DFT results

crystal	symmetry	case	functional	result
Sc4Y5Mg	P4/mmm, no. 123	(1 1 0) slab, slab thickness = 7.3 Å	DFT (PBEsol)	E_vac − EF 3.12 eV
K2SCl6	Fm-3m, no. 225	-	PET-MAD-S 1.6+D3(BJ) (machine-learned potential)	incompressibility 20 GPa
Bi2Pd4Sr3Sb2	P-3m1, no. 164	tin substituting for antimony, doped with 25% tin	r2SCAN+D3(BJ)-ATM	DOS within ~0.4 eV of EF 0.409 states/eV per atom
Sc7Te	Cmcm, no. 63	-	SG4	DOS within ~0.4 eV of EF 1.343 states/eV per atom